[DFT-PBEsol] InAl4P4Sb (R3m), +1% biaxial strain in the (0001) plane: total energy per atom referenced to zero strain = 2.171 meV atom⁻¹, average in-plane stress (tensile positive) = 1.511 GPa
[DFT (LDA)] Tl3AsS3 (R3m), +0.8% biaxial strain in the (0001) plane: total energy per atom referenced to zero strain = 0.369 meV atom⁻¹, average in-plane stress (tensile positive) = 0.332 GPa
[DFT-PBEsol] Sn6Ge5Si5 (P3m1), +2% (0001) biaxial strain, out-of-plane dimension fixed: total energy per atom referenced to zero strain = 9.137 meV atom⁻¹, average in-plane stress (tensile positive) = 2.821 GPa
[SevenNet-l3i5 (machine-learned potential)] La2Rh2PdSn3 (Amm2), +1% biaxial strain in the (001) plane: total energy per atom referenced to zero strain = 0.707 meV atom⁻¹, average in-plane stress (tensile positive) = 0.467 GPa
[PET-OMat-S (machine-learned potential)] wurtzite BP (P63mc), +2.25% shear strain between [1-100] and [11-20]: total energy per atom referenced to zero strain = 2.923 meV atom⁻¹, τ = 3.566 GPa
[PET-OMat-S (machine-learned potential)] Hf3NbC2Si2 (P3m1), +3% uniaxial strain along [1-100]: total energy per atom referenced to zero strain = 8.659 meV atom⁻¹, σ (uniaxial, tension positive) = 5.966 GPa
[PET-MAD-S 1.6 (machine-learned potential)] FrK2NbO4 (I-42m), +3% shear, axes [110] and [001]: total energy per atom referenced to zero strain = 0.357 meV atom⁻¹, τ = 0.262 GPa
[PET-OMat-S (machine-learned potential)] Ga2Sn4BiAs (Aem2), +1.2% biaxial strain in the (001) plane: total energy per atom referenced to zero strain = 1.520 meV atom⁻¹, average in-plane stress (tensile positive) = 0.627 GPa
[r2SCAN+rVV10] Pd2AuTe6 (P-31m), (0001) plane strained biaxially by -1.2%: total energy per atom referenced to zero strain = 2.891 meV atom⁻¹, average in-plane stress (tensile positive) = -1.507 GPa
[PET-OMat-S (machine-learned potential)] FeRh3Al2 (P4/mmm), -2.4% biaxial strain in the (001) plane, other dimensions held: total energy per atom referenced to zero strain = 20.19 meV atom⁻¹, average in-plane stress (tensile positive) = -10.18 GPa
[PET-OMat-S (machine-learned potential)] Sc3As2Se (P63/mmc), +3% uniaxial strain along [0001], other dimensions held: total energy per atom referenced to zero strain = 7.832 meV atom⁻¹, σ (uniaxial, tension positive) = 3.996 GPa
[MACE-MPA-0 (machine-learned potential)] 87R-SiC, uniaxially strained by -0.75% along [1-100]: total energy per atom referenced to zero strain = 0.751 meV atom⁻¹, σ (uniaxial, tension positive) = -3.032 GPa